| crystal | case | method | remark | log10(k_rev/s⁻¹) at 250 °C | log10 of the reaction probability at 250 °C |
|---|---|---|---|---|---|
| clean W(110) | reaction nPrCOOH → C4H7O2* + H* (by C-H scission; nPrCOOH = butanoic acid), 1.13 nm² cell, gas at 10 Pa | transition-state theory on optB88-vdW//r2SCAN+rVV10 | r2SCAN+rVV10 missed its lab check on sticking probabilities | 6.4 | 0.0 |